Computed values

1. TaN(10-10) [P-6m2]/trigonal Nd2O2Se(0001) interface: r²SCAN+rVV10 (remark: this method failed a lab check: work of separation) W_sep 0.796 J/m²
2. hexagonal Ti2AlC(0001)/fcc Rh(111) interface: r²SCAN+rVV10 W_sep 6.04 J/m², shortest interatomic distance across the interface 2.37 angstrom, Φ(Ti2AlC) − Φ(Rh) -0.422 eV
3. rhombohedral Y2C(0001)/trigonal Sb2Te(0001) interface: r²SCAN+rVV10 W_sep 2.19 J/m², shortest interatomic distance across the interface 2.98 angstrom, Φ(Y2C) − Φ(Sb2Te) -0.364 eV
4. orthorhombic SrBi2Ta2O9(110)/hexagonal WSe2(0001) interface: r²SCAN+rVV10 W_sep 0.293 J/m², shortest interatomic distance across the interface 2.87 angstrom, interfacial dipole energy 0.159 eV
5. cubic Ir(100)/zircon-type HfSiO4(101) interface: r²SCAN+rVV10 (remark: this method failed a lab check: work of separation) W_sep 1.61 J/m²
6. Fd-3m LaRu2(100) on I4/mcm TiSb2(101), fit 2: r²SCAN+rVV10 W_sep 3.00 J/m², shortest interatomic distance across the interface 2.41 angstrom, Φ(LaRu2) − Φ(TiSb2) -0.625 eV
7. fcc Ni(100)/orthorhombic ScAlO3(100) interface: r²SCAN+rVV10 (remark: this method failed a lab check: work of separation) W_sep 1.98 J/m²
8. trigonal SrMg2N2(0001)/cubic Ge(111) interface, fit 2: r²SCAN+rVV10 W_sep 1.13 J/m², shortest interatomic distance across the interface 1.88 angstrom, interfacial dipole energy -1.93 eV
9. tetragonal Sn(110)/cubic TiRu(110) interface: r²SCAN+rVV10 W_sep 2.98 J/m², shortest interatomic distance across the interface 2.71 angstrom, Φ(Sn) − Φ(TiRu) -0.0272 eV
10. orthorhombic ScSi(111)/tetragonal Cu2ZnGeS4(001) interface: r²SCAN+rVV10 (remark: this method failed a lab check: work of separation) W_sep 1.11 J/m²
11. cubic CeO2(111)/trigonal BaMg2P2(0001) interface: r²SCAN+rVV10 W_sep 0.842 J/m², shortest interatomic distance across the interface 2.04 angstrom, interfacial dipole energy 0.470 eV
12. cubic GaAs(111)B/tetragonal TlSe(100) interface: r²SCAN+rVV10 W_sep 1.21 J/m², shortest interatomic distance across the interface 2.37 angstrom, interfacial dipole energy -0.0263 eV
13. monoclinic CaTiSiO5(100)/hexagonal BaAgSb(0001) interface: r²SCAN+rVV10 W_sep 0.744 J/m², shortest interatomic distance across the interface 2.51 angstrom, interfacial dipole energy 2.20 eV
14. R-3m CsICl2(01-12) on F-43m AlAs(110): r²SCAN+rVV10 W_sep 0.666 J/m², shortest interatomic distance across the interface 2.22 angstrom, interfacial dipole energy 0.478 eV
15. tetragonal CuAl2(110)/monoclinic Pt3Si(11-1) interface: r²SCAN+rVV10 W_sep 3.89 J/m², shortest interatomic distance across the interface 2.43 angstrom, Φ(CuAl2) − Φ(Pt3Si) -0.954 eV
16. InSe(0001) [P63/mmc]/triclinic Fe3Al2Si3(001) interface: r²SCAN+rVV10 W_sep 0.754 J/m², shortest interatomic distance across the interface 2.32 angstrom, interfacial dipole energy 0.287 eV
17. P63/mmc Hf(0001) on P4/nmm WO3(001): r²SCAN+rVV10 (remark: this method failed a lab check: work of separation) W_sep 3.32 J/m²
18. fcc Pb(100)/cubic MgPd(100) interface: r²SCAN+rVV10 W_sep 2.46 J/m², shortest interatomic distance across the interface 2.74 angstrom, Φ(Pb) − Φ(MgPd) -0.789 eV
19. α-V2C(110)/cubic LuRh2(110) interface: r²SCAN+rVV10 W_sep 5.15 J/m², shortest interatomic distance across the interface 2.41 angstrom, Φ(V2C) − Φ(LuRh2) -0.476 eV
20. monoclinic ZrSe3(001)/hexagonal CuAlO2(10-10) interface: r²SCAN+rVV10 W_sep 0.412 J/m², shortest interatomic distance across the interface 2.80 angstrom, interfacial dipole energy -0.248 eV
21. tetragonal Sn(110)/tetragonal Rb2HgO2(001) interface: r²SCAN+rVV10 (remark: this method failed a lab check: work of separation) W_sep 0.348 J/m²
22. cubic SnF3(110)/half-Heusler NdPdBi(110) interface: r²SCAN+rVV10 W_sep 1.71 J/m², shortest interatomic distance across the interface 2.25 angstrom, interfacial dipole energy 1.78 eV
23. orthorhombic LiC(101)/rhombohedral BaTiO3(11-20) interface: r²SCAN+rVV10 W_sep 1.05 J/m², shortest interatomic distance across the interface 1.86 angstrom, interfacial dipole energy -0.696 eV
24. fcc Ag(110)/rhombohedral CaCN2(11-20) interface, fit 3: r²SCAN+rVV10 (remark: this method failed a lab check: work of separation) W_sep 0.696 J/m²
25. tetragonal Mo2B(211)/hexagonal Ru(0001) interface: r²SCAN+rVV10 W_sep 5.54 J/m², shortest interatomic distance across the interface 2.15 angstrom, Φ(Mo2B) − Φ(Ru) -0.432 eV
26. hexagonal Na3Sb(0001)/hexagonal MoSe2(0001) interface: r²SCAN+rVV10 W_sep 0.411 J/m², shortest interatomic distance across the interface 2.98 angstrom, interfacial dipole energy -1.59 eV
27. TaN-terminated ε-TaN-structured TaN(0001) with a CoAl(110) overlayer: r²SCAN+rVV10 W_sep 2.68 J/m², metal–substrate work of adhesion Wa (not exceeding 2σ_metal) 2.68 J/m², contact angle 89.8 degrees, interfacial distance 1.81 angstrom
28. tetragonal Mo3B2(110)/cubic Mg2Sn(111) interface: r²SCAN+rVV10 (remark: this method failed a lab check: work of separation) W_sep 2.19 J/m²
29. ferroelectric orthorhombic ZrO2(100)/tetragonal BaS3(001) interface: r²SCAN+rVV10 W_sep 0.540 J/m², shortest interatomic distance across the interface 2.75 angstrom, interfacial dipole energy 0.0558 eV
30. cubic SrTiO3(100)/orthorhombic Cs2S3(010) interface: r²SCAN+rVV10 W_sep 0.683 J/m², shortest interatomic distance across the interface 2.68 angstrom, interfacial dipole energy 2.22 eV
31. tetragonal WSi2(001)/pyrochlore Bi2Ru2O7(100) interface: r²SCAN+rVV10 W_sep 2.18 J/m², shortest interatomic distance across the interface 1.64 angstrom
32. cubic BaS(100)/tetragonal AlInAs2(100) [zincblende (110)] interface: r²SCAN+rVV10 W_sep 0.450 J/m², shortest interatomic distance across the interface 2.29 angstrom, interfacial dipole energy -1.85 eV